Simulation summary

Calculations on oxygen-site chlorine adjacent to aluminum-site yttrium in α-alumina (charge 0, spin 1/2, about C1 symmetry, nucleus: Al with 6 O at 1.83 to 2.02 Å, 2.89 Å from the atom with the most spin) with HSE06 (remark: this charge is never the stable one) yield a spin-up minus spin-down electron count in the atom's Voronoi cell of 0.008 electrons, an integrated s spin density inside the atomic PAW sphere of 0.002 electrons and a d contribution to the site's PAW-sphere spin magnetisation of 0.003 electrons. Calculations on La on Zr's site next to a vacancy of O in monoclinic ZrO2 in P21/c (charge -2, spin 1/2, on the O site with 3 Zr at a mean 2.09 Å, about C1 symmetry, nucleus: Zr with 6 O at 2.05 to 2.35 Å, 3.31 Å from the atom with the most spin) with PBEsol on HSE06 geometries yield a spin-up minus spin-down electron count in the atom's Voronoi cell of 0.024 electrons. With DD-PBE0 on HSE06 geometries, we obtain for a titanium interstitial in diamond-cubic germanium (at the measured lattice, charge +1, spin 3/2, about Td symmetry, nucleus: Ge with 4 Ge at 2.43 to 2.45 Å, 5.0 Å from the atom with the most spin, mean of 4 alike) a spin-up minus spin-down electron count in the atom's Voronoi cell of 0.008 electrons. With DD-PBE0 on HSE06 geometries, we obtain for Au on Si's site in 4H-SiC in P63mc (4H polytype, charge -1, spin 1, on the hexagonal site of Si, about Cs symmetry, nucleus: Si with 4 C at 1.81 to 1.90 Å, 3.06 Å from the atom with the most spin, mean of 3 alike) (remark: the ground state is unsure) a spin-up minus spin-down electron count in the atom's Voronoi cell of 0.009 electrons. With PBEsol on HSE06 geometries, we obtain for zinc-site lithium adjacent to a zinc-on-gallium antisite in IGZO in P2/m (Ga and Zn ordered in rows, charge +1, spin 3/2, about C1 symmetry, nucleus: Zn with 5 O at 1.94 to 2.20 Å, part of the defect, 5.18 Å from the atom with the most spin) a spin-up minus spin-down electron count in the atom's Voronoi cell of 0.042 electrons. With r2SCAN on HSE06 geometries, we obtain for P on Ge's site next to interstitial O in zinc-blende SiGe in F-43m (an ordered alloy, charge 0, spin 1/2, about Cs symmetry, nucleus: Si with 4 Ge at 2.40 to 2.41 Å, 5.94 Å from the atom with the most spin, mean of 2 alike) (remark: this charge is never the stable one; probably depends on the cell's size; sensitive to the k-mesh) a spin-up minus spin-down electron count in the atom's Voronoi cell of 0.016 electrons. Calculations on an indium-on-phosphorus antisite in zinc blende indium phosphide (charge 0, spin 1, about C3v symmetry, nucleus: In with 4 In at 2.65 to 2.79 Å, part of the defect and with the most spin) with PBEsol on HSE06 geometries yield a spin-up minus spin-down electron count in the atom's Voronoi cell of 0.494 electrons. Calculations on Al on Hf's site next to N on O's site in HfZrO4 in Pc (polar orthorhombic phase, Hf and Zr in alternate (001) planes, charge +1, spin 1/2, on the O site with 2 Hf and 1 Zr at a mean 2.11 Å, about C1 symmetry, nucleus: Hf with 7 O at 2.08 to 2.29 Å, 3.13 Å from the atom with the most spin) with HSE06 yield a spin-up minus spin-down electron count in the atom's Voronoi cell of 0.008 electrons, an integrated s spin density inside the atomic PAW sphere of 0.001 electrons, an integrated p spin density inside the atomic PAW sphere of 0.001 electrons and a d contribution to the site's PAW-sphere spin magnetisation of 0.006 electrons. With DD-PBE0 on HSE06 geometries, we obtain for hafnium-site tantalum adjacent to hafnium-site zirconium in baddeleyite-type hafnium oxide (charge 0, spin 1/2, about C1 symmetry, nucleus: Ta with 7 O at 2.01 to 2.23 Å, part of the defect and with the most spin) a spin-up minus spin-down electron count in the atom's Voronoi cell of 0.673 electrons. Calculations on titanium-site cobalt in anatase titanium dioxide in I4₁/amd (charge -1, spin 2, about Cs symmetry, nucleus: Co with 6 O at 1.88 to 2.09 Å, part of the defect and with the most spin) with PBEsol on HSE06 geometries yield a spin-up minus spin-down electron count in the atom's Voronoi cell of 2.900 electrons. Calculations on titanium-site chromium in tetragonal strontium titanate (charge -1, spin 3/2, about C1 symmetry, nucleus: Cr with 6 O at 1.97 to 1.99 Å, part of the defect and with the most spin) with HSE06 (remark: some of the distortion may be the host's own; its structure isn't quite that of the measured centre) yield a spin-up minus spin-down electron count in the atom's Voronoi cell of 2.761 electrons, an integrated s spin density inside the atomic PAW sphere of 0.020 electrons, an integrated p spin density inside the atomic PAW sphere of 0.026 electrons and a d contribution to the site's PAW-sphere spin magnetisation of 2.740 electrons. Calculations on a carbon interstitial in β-gallium oxide in C2/m (charge +1, spin 1/2, about C1 symmetry, nucleus: C with 2 O at 1.34 to 1.40 Å and 1 Ga at 1.89 Å, part of the defect and with the most spin) with r2SCAN on HSE06 geometries (remark: this charge is never the stable one) yield a spin-up minus spin-down electron count in the atom's Voronoi cell of 0.658 electrons. With HSE06, we obtain for lanthanum-site silicon in hexagonal lanthanum oxide (charge 0, spin 1/2, about Cs symmetry, nucleus: La with 7 O at 2.39 to 2.85 Å, with the most spin, mean of 2 alike) (remark: this charge is never the stable one; probably depends on the cell's size) a spin-up minus spin-down electron count in the atom's Voronoi cell of 0.127 electrons, an integrated s spin density inside the atomic PAW sphere of 0.001 electrons, an integrated p spin density inside the atomic PAW sphere of 0.006 electrons, a d contribution to the site's PAW-sphere spin magnetisation of 0.048 electrons and a f component of the site's PAW-sphere spin magnetisation of 0.011 electrons. With r2SCAN on HSE06 geometries, we obtain for Au on C's site in C in Fd-3m (charge -1, spin 1, about C3v symmetry, nucleus: C with 4 C at 1.51 to 1.55 Å, 3.99 Å from the atom with the most spin, mean of 3 alike) a spin-up minus spin-down electron count in the atom's Voronoi cell of 0.020 electrons. With DD-PBE0 on HSE06 geometries, we obtain for oxygen-site fluorine adjacent to hafnium-site lanthanum in hafnon (hafnium silicate) (charge -1, spin 1/2, about Cs symmetry, nucleus: Hf with 7 O at 2.07 to 2.22 Å and 1 F at 2.37 Å, 3.31 Å from the atom with the most spin) (remark: this charge is never the stable one) a spin-up minus spin-down electron count in the atom's Voronoi cell of 0.015 electrons. With PBEsol on HSE06 geometries, we obtain for Be on Al's site next to interstitial H in wurtzite AlN in P63mc (charge -1, spin 1/2, about Cs symmetry, nucleus: Al with 4 N at 1.90 to 1.92 Å and 1 H at 2.05 Å, 2.05 Å from the atom with the most spin) (remark: this charge is never the stable one) a spin-up minus spin-down electron count in the atom's Voronoi cell of 0.010 electrons.